Task: estimate the HSE result for hexagonal ordered In$_{0.5}$Ga$_{0.5}$S (P6$_3$mc).
Answer: HSE06 minimum same-k energy spacing from the lowest conduction band to the next near the conduction band minimum (up to 5 eV) 0.51 eV and HSE06 limited electron DOS mass 0.20 m₀

Task: estimate the HSE result for bixbyite diindium trioxide (Ia$\bar{3}$) (carriers: electrons).
Answer: HSE06 minimum same-k energy spacing from the lowest conduction band to the next near the conduction band minimum (up to 5 eV) 4.25 eV

Task: estimate the HSE result for trigonal InAsSe$_3$ (P3m1).
Answer: HSE06 minimum same-k energy spacing from the lowest conduction band to the next near the conduction band minimum (up to 5 eV) 0.93 eV and HSE06 limited electron DOS mass 0.21 m₀

Q: What does HSE give for tetragonal Ba$_3$Mg$_2$Cd$_4$As$_6$ (I4/mmm) (carriers: both)?
A: The HSE06 minimum same-k energy spacing from the lowest conduction band to the next near the conduction band minimum (up to 5 eV) is 0.12 eV, the hole mass m$_h$ along the lowest-mass direction with the HSE06 hybrid functional is 0.21 m₀, the largest eigenvalue of the HSE06 hole effective mass tensor is 1.95 m₀, the assured m*$_{DOS}$,h (HSE06) is 1.89 m₀, the valence-band N$_v$*K* at the HSE06 level is 6.9 and the assured HSE06 complexity factor for holes is 6.9.

Q: What does HSE give for cubic magnesium thioindate (Fd$\bar{3}$m) (carriers: electrons)?
A: The HSE06 minimum same-k energy spacing from the lowest conduction band to the next near the conduction band minimum (up to 5 eV) is 0.01 eV.

Q: What does HSE give for orthorhombic AlSi$_8$As (Pmn2$_1$)?
A: The HSE06 minimum same-k energy spacing from the lowest conduction band to the next near the conduction band minimum (up to 5 eV) is 0.00 eV.

Q: What does HSE give for orthorhombic PtGeS (Pca2$_1$) (carriers: electrons)?
A: The HSE06 minimum same-k energy spacing from the lowest conduction band to the next near the conduction band minimum (up to 5 eV) is 0.23 eV and the HSE06 limited electron DOS mass is 0.45 m₀.

Task: estimate the HSE result for ZnSnP2 (P-4m2).
Answer: HSE06 minimum same-k energy spacing from the lowest conduction band to the next near the conduction band minimum (up to 5 eV) 0.62 eV

Task: estimate the HSE result for tetragonal Ba$_3$Mg$_4$Cd$_2$As$_6$ (I4/mmm) (carriers: both).
Answer: HSE06 minimum same-k energy spacing from the lowest conduction band to the next near the conduction band minimum (up to 5 eV) 0.10 eV, hole mass m$_h$ along the lowest-mass direction with the HSE06 hybrid functional 0.25 m₀, largest eigenvalue of the HSE06 hole effective mass tensor 1.42 m₀, assured m*$_{DOS}$,h (HSE06) 2.03 m₀, valence-band N$_v$*K* at the HSE06 level 7.0 and assured HSE06 complexity factor for holes 7.0

Q: What does HSE give for orthorhombic GeAsSe (Pnna) (carriers: electrons)?
A: The HSE06 minimum same-k energy spacing from the lowest conduction band to the next near the conduction band minimum (up to 5 eV) is 0.03 eV and the HSE06 limited electron DOS mass is 1.19 m₀.

Q: What does HSE give for hexagonal ScAsSe$_2$S (P6$_3$/m) (carriers: electrons)?
A: The HSE06 minimum same-k energy spacing from the lowest conduction band to the next near the conduction band minimum (up to 5 eV) is 0.01 eV and the HSE06 limited electron DOS mass is 1.35 m₀.

Task: estimate the HSE result for monoclinic ZrTeSe$_2$ (Pm).
Answer: HSE06 minimum same-k energy spacing from the lowest conduction band to the next near the conduction band minimum (up to 5 eV) 0.12 eV, heavier-carrier mean m* from HSE06 0.54 m₀ and directional contrast between electrons and holes in HSE06 99.9